First-principles data

| Formula | Space group | Case | Method | Remark | Result |
|---|---|---|---|---|---|
| gallium zinc oxide (amorphous, 1 Ga per 1 Zn) | - | O atom (bonded to 1 Ga and 3 Zn; 3.05 Å from the defect) at an O vacancy (charge 0; the missing O was bonded to 3 Ga; nearest metals Ga at 1.6 Å, Ga at 1.7 Å, Ga at 2.4 Å, Zn at 3.0 Å and Zn at 3.4 Å) | LAK on r2SCAN geometries | such values missed their lab check; a learned potential made the glass | NQCC C_Q for ¹⁷O 3.14 MHz |
| reaction ScCp3* + H* → ScCp2* + CpH* on Al/Sc-terminated Al3Sc(111) precovered with 6.9 H per nm² | - | simulation cell of 2.03 nm² in the surface plane | rev-vdW-DF2 | this method missed its lab check on clean surfaces' barriers; the surface itself rearranges; the search may have missed a lower arrangement of the layer; a lower path, on which other bonds change too, may exist; only an estimate, as no saddle converged; the clean surface's cell may differ in width; the clean surface's value is doubtful | ΔE_a,app (covered − clean), with gas-phase reference states 0.96 eV |
| c-elemental silicon | - | Ge_Si-Feᵢ associate, total magnetization (μB): 3 for q = +1, 2 for q = 0 | HISS | the pair isn't bound at some charges; such values missed their lab check | vertical emission energy for radiative electron capture at charge state +1 0.12 eV; vertical photoionization energy for electron emission from charge state 0 0.36 eV; vertical photoluminescence energy for hole capture at charge 0 1.06 eV; vertical hole photoionization energy of the defect in charge state +1 1.30 eV |
| wurtzite AlN | P63mc | Si on Al's site next to a vacancy of Al, charge 0, spin 1, about C1 symmetry, nucleus: Al with 4 N at 1.87 to 1.89 Å, 1.89 Å from the atom with the most spin | HSE06 hybrid DFT | the isotropic part lacks core polarization | isotropic hyperfine parameter a for ²⁷Al -12.5 MHz; ²⁷Al dipolar hyperfine coupling b (A_∥ = a_iso + 2b) 0.74 MHz |
| InGaZnO₄ in the amorphous state | - | O atom (bonded to 1 In, 1 Ga and 2 Zn; 3.96 Å from the defect) at an O vacancy with one H 2.3 Å away (charge -1; as H on metal; the missing O was bonded to 3 In and 1 Ga; the metals nearest to the vacant site are In at 1.9 Å, In at 1.9 Å, Ga at 2.1 Å, In at 2.6 Å and Ga at 3.6 Å) | r2SCAN meta-GGA | not checked against measurements; a learned potential made the glass; it may ionize in a larger cell; metals trap two of the electrons, and in HSE06 such forms are almost never as stable as charge +1; without the cell's charged background, about 0.2 eV higher per unit of positive charge; with the core hole its sign may differ | initial-state contribution to the O 1s binding energy shift from the average over O atoms in the defect-free film -0.23 eV; initial-state chemical shift of the O 1s XPS binding energy from the same atom's defect-free value 0.04 eV |
| clean Ru(101̄0) single-crystal surface | - | ordered monolayer of the carboxylic acid C13H26O2 (R-COOH → RCOO* + ½ H2, R = dodecyl) | optB88-vdW on rev-vdW-DF2 geometries | this kind of calculation missed its lab check | molecular surface concentration (3.49 or 4.36, whichever has the lower energy per molecule) 4.36 molecules/nm² |
| non-crystalline In–Ga–Zn oxide with [In]:[Ga]:[Zn] = 5:1:3 | - | O atom (of a hydroxyl; neighbours Ga at 1.87 Å (which has 4 O), In at 2.18 Å (5 O); H at 0.990 Å; 0.99 Å from the defect) at interstitial H (charge +1; as a hydroxyl; nearest metals In at 2.5 Å, Ga at 2.5 Å, Zn at 2.9 Å, In at 2.9 Å and In at 3.1 Å), broadened by 1 eV, energy scale aligned to the experimental peak of ZnO | r2SCAN with a full core hole | not checked against measurements; a learned potential made the glass; includes a lasting rearrangement of the glass | peak absorption cross section at the oxygen K edge (1st peak out of 3) 1.20 Mb; O K-edge absorption cross section at the 2nd of 3 peaks 0.99 Mb; O K-edge XANES peak cross-section (peak 3 of 3) 0.56 Mb |
| zincblende aluminium arsenide | F4̄3m | C_As-V_As associate, charge 0, atom: Al with 1 C at 1.95 Å and 2 As at 2.46 Å, 1.9 Å from the defect | r2SCAN meta-GGA | - | ground-state Bader charge of Al 1.98 e; defect-induced change in the Bader charge on aluminum -0.01 e |
| fluorinated monoclinic ZrO₂(1̄11) surface at a F coverage of 18.0 nm⁻² | - | reaction ZrBr3* + F* + SiBr4(g) → ZrBr4* + SiFBr3(g) at a top Zr atom (originally bonded to 6 F; already out on the surface, 6.4 Å from its lattice site), 1.33 nm² supercell with the surface rebuilt | RPBE//r2SCAN+rVV10 | not checked against measurements; a state may be metastable; the surface has many rebuilt forms, and lower ones may exist; the surface is metastable, as it has a lower form | reaction energy of ligand uptake 0.20 eV |
| the reaction MoOCl4* → MoCl4* + O* on Si-terminated Mo3Si(110) precovered with 7.4 Cl per nm² | - | 1.35 nm² cell | rev-vdW-DF2 | this method missed its lab check on clean surfaces' barriers; the layer rearranges into a higher form than its reference, and a lower one may exist | activation barrier relative to the adsorbed reactant 1.22 eV |
| earliest intermediate in the cleavage of the In-O bond joining In(OH)₂(H₂O) to OIn(OH)₂(H₂O) (an In₂O₃ cluster model) by aqueous HF with H₃O⁺ | - | 3 further explicit waters, etchant at 1 mol/L, its parts already together, a path on which the metal first binds the new group; at this point: with the bond whole and a new group other than water on the metal | ωB97M-V/SMD//B3LYP-D4 | a structure keeps a stray imaginary mode | In-O WBO (bond to leaving group) 0.38; net atomic charge of the indium centre from intrinsic atomic orbitals 1.62 e; IAO charge q(O) of the leaving atom -0.90 e; Wiberg bond order (WBO) of the new indium–fluorine bond 0.45 |
| Pt2Al3 | P-3m1 | free-standing 3.11 nm thick (0001) film, 30 atomic layers, both faces Al-terminated and cut 0.97 Å above the next Pt layer, 300 K, current along [11-20] | r2SCAN meta-GGA | not checked against measurements | ballistic conductance per unit width 19.3 G₀/nm; specific ballistic conductance G_b/A 0.480 ×10¹⁵ S/m²; ratio of ballistic conductance per cross-sectional area to that of the bulk 0.993; conductivity relative to bulk at the same constant relaxation time 0.927 |